Computed values

compound	symmetry	method	remark	enthalpy of mixing ΔH_mix from the F-43m end members ZnS and ZnSe [meV atom⁻¹]
ordered ZnSe0.5S0.5	P-4m2	MS2	doubtful: it includes the strain energy of another functional's geometry	6.033